Computed values

crystal, symmetry, system, theory, theoretical band gap [eV]
NbNiAs, P-62m, -, HSE06 hybrid DFT, 0.00
NaK2Br3, I4/mmm, in the NaK2Cl3 lattice, SCAN, 5.29
KAgZn3O4, Cm, -, vdW-DF3-opt1, 0.33
L12 TaRh3, Pm-3m, "+4.5% shear, axes [110] and [001]", rSCAN, 0.00